Computed values

hexagonal Sr3Ba3As4P2 [P-62m, #189] | MACE-MPA-0 (machine-learned potential) | lowest ω_opt(Γ) (< 0 if imaginary) 71.08 cm^-1
orthorhombic ZnGaInO4 [Imma, #74] | r2SCAN meta-GGA | lowest ω_opt(Γ) (< 0 if imaginary) 91.42 cm^-1 | mean phonon thermal conductivity κph at a temperature of 300 K 13.94 W/m·K | mean κ_lat of the monoisotopic crystal at T = 300 K 14.06 W/m·K
trigonal BAl3SbAs3 [P3m1, #156] | PET-OMAD-S (machine-learned potential) | lowest ω_opt(Γ) (< 0 if imaginary) 43.96 cm^-1
trigonal Sn2Ge9C [P3m1, #156] | GFN1-xTB (tight binding) | lowest ω_opt(Γ) (< 0 if imaginary) -44.80 cm^-1
wurtzite GaAs [P63mc], -1% biaxial strain in the (11-20) plane | DFT (PBEsol) | lowest ω_opt(Γ) (< 0 if imaginary) 53.26 cm^-1 | lattice contribution to the thermal conductivity normal to the c axis at 300 K 33.08 W/m·K; vs experiment: unstrained GaAs (F-43m): thermal conductivity 0.46 W/(cm K) (high resistivity)
tetragonal Li3SbSe4 [I-42m, #121], at the lattice parameters of Li3SbS4 | r2SCAN meta-GGA | lowest ω_opt(Γ) (< 0 if imaginary) 41.84 cm^-1 | mean electronic dielectric constant ε∞ 5.614 | static refractive index n(0) averaged over directions 2.369
monoclinic Hg2CdMgTe4 [Cm, #8] | r2SCAN meta-GGA | lowest ω_opt(Γ) (< 0 if imaginary) 19.93 cm^-1
B19 RhMo [Pmma, #51], +2.4% uniaxial strain parallel to [010] | HSE06 hybrid DFT | lowest ω_opt(Γ) (< 0 if imaginary) -88.43 cm^-1
Al2B5N6P [R3m], -1.5% biaxial strain in the (0001) plane | PET-OMat-S (machine-learned potential) | lowest ω_opt(Γ) (< 0 if imaginary) 109.9 cm^-1
Hf3FeAl4 [P4/mmm] | DFT (PBEsol) | lowest ω_opt(Γ) (< 0 if imaginary) 69.13 cm^-1
LaZnSi [P-6m2], +1% biaxial strain in the (0001) plane | r2SCAN meta-GGA | lowest ω_opt(Γ) (< 0 if imaginary) 110.5 cm^-1
orthorhombic GaIn3P4 [Amm2, #38] | r2SCAN meta-GGA | lowest ω_opt(Γ) (< 0 if imaginary) 56.47 cm^-1 | mean phonon thermal conductivity κph at a temperature of 300 K 40.57 W/m·K | mean κ_lat of the monoisotopic crystal at T = 300 K 41.17 W/m·K